{"formula": "LiMgLa2Co2Si4", "sg": "C222", "xc": "HSE06 hybrid DFT", "remark": "doubtful", "density of electronic states g(E) within roughly 0.2 eV on either side of the Fermi level [states/eV per atom]": 0.230, "electron spin polarization in an energy window around E_F [%]": -5.41}
{"formula": "Ir3Co4", "sg": "R3m", "xc": "r2SCAN meta-GGA", "density of electronic states g(E) within roughly 0.2 eV on either side of the Fermi level [states/eV per atom]": 0.929, "electron spin polarization in an energy window around E_F [%]": -39.96, "largest atomic spin magnetic moment [μ_B]": 2.024}
{"formula": "Pd3Ag2Sn", "sg": "Cmmm", "xc": "revTPSS", "density of electronic states g(E) within roughly 0.2 eV on either side of the Fermi level [states/eV per atom]": 0.281}
{"formula": "ZrTaSTe3", "sg": "P3m1", "xc": "r²SCAN+rVV10", "density of electronic states g(E) within roughly 0.2 eV on either side of the Fermi level [states/eV per atom]": 0.611}
{"formula": "UPb", "sg": "I4_1/amd", "xc": "r2SCAN meta-GGA", "density of electronic states g(E) within roughly 0.2 eV on either side of the Fermi level [states/eV per atom]": 2.502, "mean Fermi velocity ⟨v_F⟩ [10⁵ m/s]": 1.563, "electron spin polarization in an energy window around E_F [%]": 74.17, "largest atomic spin magnetic moment [μ_B]": 2.712}
{"formula": "iridium oxide", "sg": "P4_2/mnm", "case": "strained +4.5% in shear between [110] and [001]", "xc": "r2SCAN meta-GGA", "density of electronic states g(E) within roughly 0.2 eV on either side of the Fermi level [states/eV per atom]": 0.476, "E_strained − E_unstrained [meV per atom]": 7.838, "shear stress [GPa]": 5.249}
{"formula": "IrCo2Ni2Al5", "sg": "R3m", "xc": "DFT (PBEsol)", "density of electronic states g(E) within roughly 0.2 eV on either side of the Fermi level [states/eV per atom]": 0.556, "electron spin polarization in an energy window around E_F [%]": -26.18, "largest atomic spin magnetic moment [μ_B]": 0.634}
{"formula": "hexagonal Sb2Te", "sg": "P-3m1", "case": "[11-20] axis strained uniaxially by +3%", "xc": "HSE06+D3(BJ)", "density of electronic states g(E) within roughly 0.2 eV on either side of the Fermi level [states/eV per atom]": 0.069, "E_strained − E_unstrained [meV per atom]": 4.750, "stress along the uniaxial loading direction (positive for tension) [GPa]": 1.796}
{"formula": "Fe3Ag5CoNi", "sg": "Pm", "xc": "r2SCAN meta-GGA", "density of electronic states g(E) within roughly 0.2 eV on either side of the Fermi level [states/eV per atom]": 0.619, "electron spin polarization in an energy window around E_F [%]": -61.96, "largest atomic spin magnetic moment [μ_B]": 3.115}
{"formula": "FeCoNi2", "sg": "I4/mmm", "case": "-1.2% (001) biaxial strain", "xc": "optPBE-vdW", "density of electronic states g(E) within roughly 0.2 eV on either side of the Fermi level [states/eV per atom]": 0.617, "mean Fermi velocity ⟨v_F⟩ [10⁵ m/s]": 3.608, "electron spin polarization in an energy window around E_F [%]": -48.18, "largest atomic spin magnetic moment [μ_B]": 2.701, "E_strained − E_unstrained [meV per atom]": 3.304, "average in-plane stress (tensile positive) [GPa]": -4.009}
{"formula": "AuNiSn", "sg": "P-62m", "xc": "r2SCAN meta-GGA", "density of electronic states g(E) within roughly 0.2 eV on either side of the Fermi level [states/eV per atom]": 0.553}
{"formula": "Hf3IrAu2Al3", "sg": "P-62m", "xc": "DFT (PBEsol)", "density of electronic states g(E) within roughly 0.2 eV on either side of the Fermi level [states/eV per atom]": 0.496}